First-principles data

When Ca on In's site in bixbyite In2O3 in Ia-3 (charge +1, spin 1, on the In site with 6 O at a mean 2.18 Å, about Ci symmetry, nucleus: Ca with 6 O at 2.28 to 2.37 Å, part of the defect, 2.37 Å from the atom with the most spin) is calculated with DD-PBE0 on HSE06 geometries (remark: a lower, rearranged state exists; the isotropic part lacks core polarization), the isotropic ⁴³Ca hyperfine coupling a is 2.27 MHz and the axial ⁴³Ca hyperfine coupling b (A∥ = a + 2b) is -0.20 MHz.